At the DFT-r2SCAN level, Na₂HCl [R-3m] (under biaxial strain of -1.6% in the (0001) plane) shows a strain energy per atom of 2.410 meV atom⁻¹ and an average in-plane stress (tensile positive) of -0.919 GPa.
At the PET-OMAD-S (machine-learned potential) level, MoRu3 [P3m1] (+1% uniaxial strain along [0001]) shows a strain energy per atom of 1.740 meV atom⁻¹ and a uniaxial tensile stress (negative in compression) of 4.129 GPa.
According to rev-vdW-DF2, Cu2WS2Se2 [P2] (+1.5% uniaxial strain along [010]) has a strain energy per atom of 1.028 meV atom⁻¹.
According to DFT-r2SCAN, an isolated sheet of ZrTiSe₂Te₂ (+0.75% in-plane biaxial strain) has a strain energy per atom of 1.091 meV atom⁻¹ and an average in-plane stress σ2D (+ tensile, − compressive) of 0.549 N/m.
According to PET-OMat-S (machine-learned potential), cubic perovskite CsHgF₃ (under biaxial strain of +1.2% in the (001) plane) has a strain energy per atom of 1.495 meV atom⁻¹ and an average in-plane stress (tensile positive) of 0.954 GPa.
At the r²SCAN+rVV10 level, Ge7Sn [P3m1] (+2% biaxial strain in the (0001) plane) shows a strain energy per atom of 9.482 meV atom⁻¹ and an average in-plane stress (tensile positive) of 3.018 GPa.
At the rigid-ion Morse (force field) level, SrAl₆ZrO₁₂ [C2] (under biaxial strain of -3% in the (100) plane) shows a strain energy per atom of 10.80 meV atom⁻¹ and an average in-plane stress (tensile positive) of -5.255 GPa.
According to DFT-PBEsol, Cd₅S₄Te [R3m] (-1.5% uniaxial strain parallel to [0001]) has a strain energy per atom of 1.319 meV atom⁻¹ and a uniaxial tensile stress (negative in compression) of -0.959 GPa.
At the PET-OMat-S (machine-learned potential) level, epsilon-FeSi-type nickel monosilicide (+1% uniaxial strain parallel to [001]) shows a strain energy per atom of 0.338 meV atom⁻¹ and a uniaxial tensile stress (negative in compression) of 0.843 GPa.
According to CHGNet 0.3.0 (machine-learned potential), SnSi₃O₈ [Pmmm] (under biaxial strain of -1% in the (001) plane) has a strain energy per atom of 3.892 meV atom⁻¹ and an average in-plane stress (tensile positive) of -7.141 GPa.
According to PET-MAD-S 1.6 (machine-learned potential), β-tridymite silica [P6₃/mmc] (under biaxial strain of +0.8% in the (10-10) plane) has a strain energy per atom of 1.544 meV atom⁻¹ and an average in-plane stress (tensile positive) of 1.826 GPa.
At the PBE0 level, SnSi₃ [P3m1] (-1.6% uniaxial strain parallel to [11-20]) (remark: doubtful: it includes the strain energy of another functional's geometry) shows a strain energy per atom of 6.103 meV atom⁻¹.
At the rigid-ion Morse (force field) level, MgO [P42/mnm] (-2% uniaxial strain along [001]) shows a strain energy per atom of 1.251 meV atom⁻¹ and a uniaxial tensile stress (negative in compression) of -1.611 GPa.
According to SevenNet-l3i5 (machine-learned potential), molybdenum mononitride [P6₃/mmc] (under biaxial strain of +1.6% in the (0001) plane) has a strain energy per atom of 8.821 meV atom⁻¹ and an average in-plane stress (tensile positive) of 8.319 GPa.
At the PBE+SOC level, rocksalt tin telluride [Fm-3m] (under biaxial strain of +1% in the (110) plane) shows a strain energy per atom of 1.447 meV atom⁻¹ and an average in-plane stress (tensile positive) of 0.695 GPa.
According to DFT (LDA), silver selenide [P2₁2₁2₁] (under biaxial strain of -1.5% in the (001) plane) (remark: doubtful: it relaxed to a cell whose proportions differ from the given one's by over 8%) has a strain energy per atom of 2.345 meV atom⁻¹ and an average in-plane stress (tensile positive) of -1.283 GPa.